ligand-loss step (cyclo[C(CH2)CHCHCHCH])Ir(COD)(ad) → cyclo[C(CH2)CHCHCHCH](ad) + Ir(COD)(ad) on the (100) facet of Ir, cod: 1,5-cyclooctadiene; optB88-vdW//rev-vdW-DF2 (remark: the same calculation in rev-vdW-DF2 missed its lab check; an adsorbate's ring lies on the surface, and has nearly left its metal); activation barrier from the adsorbed reactant 0.38 eV
the reaction Ni(PF3)4* → Ni(PF3)3* + PF3* on Ni/Si-terminated NiSi(111) precovered with 5.2 Cl per nm², 1.54 nm² cell; rev-vdW-DF2 (remark: this method missed its lab check on clean surfaces' barriers; the barrier may be too high, as the path starts above the reactants' lowest state; the layer rearranges into a higher form than its reference, and a lower one may exist; the search may have missed a lower arrangement of the layer); activation barrier from the adsorbed reactant 1.60 eV; energy of the transition state relative to the gas-phase reactant 1.09 eV
CH3CH2I* dissociation to C2H5* and I* on the Ru(0001) surface with 1.9 preadsorbed EtCp ligands per nm², 1.59 nm² cell; r2SCAN+rVV10//rev-vdW-DF2 (remark: the same calculation in rev-vdW-DF2 missed its lab check on clean surfaces' barriers; further bonds break past the saddle); activation barrier from the adsorbed reactant 0.18 eV; reverse activation barrier from the separately adsorbed products 1.76 eV
the reaction NO* → N* + O* on Al-terminated NiAl(100); r2SCAN+rVV10//rev-vdW-DF2 (remark: the same calculation in rev-vdW-DF2 missed its lab check); activation barrier from the adsorbed reactant 0.05 eV
decomposition of adsorbed CH2CHCHCH2 to adsorbed CH2CHCHCH and adsorbed H on the silicon-terminated (10-11) face of hexagonal MoSi2; optB88-vdW//rev-vdW-DF2 (remark: the same calculation in rev-vdW-DF2 missed its lab check); activation barrier from the adsorbed reactant 0.84 eV; energy of the transition state relative to the gas-phase reactant -0.70 eV
reaction Rh(acac)(cod)* → Rh(cyclo[CH2CH2CHCHCH2CHCHCH])(acac)* + H* on Rh(211) precovered with 5.6 CH3 per nm², 1.78 nm² cell, acac: acetylacetonate, cod: 1,5-cyclooctadiene; RPBE//rev-vdW-DF2 (remark: the reactant is unbound in this method, so this means little); activation barrier from the adsorbed reactant 1.58 eV
the reaction CH3N(CH)CH3* → CH3N(CH)CH2* + H* on Al/Ru-terminated RuAl(110); optB88-vdW//rev-vdW-DF2 (remark: the same calculation in rev-vdW-DF2 missed its lab check); activation barrier from the adsorbed reactant 0.74 eV
reaction MoH2(EtCp)2* → MoH(EtCp)2* + H* on Mo(110); RPBE//rev-vdW-DF2 (remark: an adsorbate's ring lies on the surface, and has nearly left its metal; it probably has a faster way to split); activation barrier from the adsorbed reactant 0.21 eV
surface Al–N(CH3)2 bond scission, Al(N(CH3)2)3F* → Al(N(CH3)2)2F* + N(CH3)2*, on the Al-terminated (110) surface of D023 ZrAl3; r2SCAN+rVV10//rev-vdW-DF2 (remark: the same calculation in rev-vdW-DF2 missed its lab check); activation barrier from the adsorbed reactant 0.39 eV
reaction Si3H8* → SiH3SiH2* + SiH3* on Si-terminated CoSi2(111) precovered with 0.7 iPr-dad per nm², 1.49 nm² cell, iPr-dad: 1,4-diisopropyl-1,4-diazabutadiene; optB88-vdW//rev-vdW-DF2 (remark: the same calculation in rev-vdW-DF2 missed its lab check on clean surfaces' barriers); activation barrier from the adsorbed reactant 0.95 eV; reverse activation barrier from the separately adsorbed products 2.25 eV; energy of the transition state relative to the gas-phase reactant 0.12 eV